| crystal | symmetry | system | method | a-axis ρ₀λ figure of merit in the constant-mean-free-path approximation [×10⁻¹⁶ Ω m²] | ρ₀λ product along b (constant mean free path approximation) [×10⁻¹⁶ Ω m²] | product of bulk resistivity and electron mean free path for current along c, with constant mean free path [×10⁻¹⁶ Ω m²] | resistivity × mean free path (constant MFP, based on direction-averaged conductivity) [×10⁻¹⁶ Ω m²] |
|---|---|---|---|---|---|---|---|
| SrNi2P4 | Fddd | r2SCAN structure, axes a < b < c | r²SCAN+SOC | 28.2 | 17.9 | 33.0 | 24.7 |
| Rh2 Si3 Y3 | Cmcm | r2SCAN-relaxed structure, a < b < c | PBEsol | 19.9 | 29.9 | 34.1 | 26.5 |